Simulation summary

Calculations on Li₄Mg₂Sn₂SeS₇ (space group No. 1) with DFT-PBEsol yield a reciprocal of the direction-averaged inverse hole effective mass of 0.749 mₑ and an energy relative to the composition-weighted average of Li₂MgSnS₄ and Li₂MgSnSe₄ in their Pc forms of 0.198 meV/atom.

Calculations on Na₉Ag₃Sb₄O₁₆ (space group No. 3) with DFT-r2SCAN yield a reciprocal of the direction-averaged inverse hole effective mass of 2.270 mₑ.

Calculations on gamma-silicon nitride (space group No. 227) with DFT-HSE06 (remark: doubtful) yield a reciprocal of the direction-averaged inverse hole effective mass of 0.721 mₑ.

Calculations on In₄TeSe₂S (space group No. 10) with r2SCAN+D3(BJ) yield a reciprocal of the direction-averaged inverse hole effective mass of 0.240 mₑ.

With AM05, we obtain for SnGe₃STe₂Se (space group No. 1) (remark: doubtful: the gap is so narrow that the bands may be inverted) a reciprocal of the direction-averaged inverse hole effective mass of 0.114 mₑ.

Calculations on FrCdI₃ (space group No. 12) with MS1 yield a reciprocal of the direction-averaged inverse hole effective mass of 1.090 mₑ.

With DFT-r2SCAN, we obtain for Al₅GaN₂P₃As (space group No. 8) a reciprocal of the direction-averaged inverse hole effective mass of 0.376 mₑ and an energy relative to the composition-weighted average of Ga₆N₂P₃As and Al₆N₂P₃As in their Cm forms of 14.62 meV/atom.

With DFT-r2SCAN, we obtain for InMnI3 (space group C2/m) (remark: not the ground state) a reciprocal of the direction-averaged inverse hole effective mass of 0.559 mₑ and a maximum atom-resolved spin moment of 4.390 μB.

Calculations on Bi₂Sb₄Se₄Te₅ (space group No. 8) with r2SCAN+D3(BJ) (remark: doubtful: the gap is so narrow that the bands may be inverted) yield a reciprocal of the direction-averaged inverse hole effective mass of 0.239 mₑ.

Calculations on LaCmCl6 (space group P-6) with BLYP+U (remark: doubtful) yield a reciprocal of the direction-averaged inverse hole effective mass of 1.763 mₑ.

Calculations on CsRbPtBi₂ (space group No. 63) with DFT-PBEsol (remark: doubtful) yield a reciprocal of the direction-averaged inverse hole effective mass of 0.214 mₑ.

Calculations on Cu₂ZnSiS₃Te (space group No. 8) with WC yield a reciprocal of the direction-averaged inverse hole effective mass of 0.720 mₑ.